## BaZnGa₆ intermetallic in P4/mmm
DFT (r2SCAN) results
Im ε_inter at ħω = 3 eV: 20
Im ε_inter at ħω = 5 eV: 5.0

## C15 KBi₂
r2SCAN+rVV10 results
real part of the dielectric constant at a wavelength of 633 nm: -16
dielectric loss factor ε″ at 633 nm wavelength: 3.0

## bismuth trifluoride (BiF₃) in Imm2
r2SCAN+rVV10 results
effective electron mass in the a direction: 0.85 m₀
electron effective mass along the c axis: 1.1 m₀
m_e*[010]: 2.9 m₀

## CoPdPt₃ intermetallic in C2/m
DFT (r2SCAN) results
remark: metallic, and in good metals electrons carry most of the heat
bulk-to-shear modulus ratio: 2.75
longitudinal sound velocity v_L: 4.45 km s⁻¹
shear sound velocity: 2.20 km s⁻¹
average elastic wave velocity v_m: 2.47 km s⁻¹
T_Debye: 301 K
κ_min: 0.83 W/(m·K)